Calculated properties

HSEsol+SOC run on Ta6Cu3Ag (space group Amm2) finished: theoretical bandgap = 0.00 eV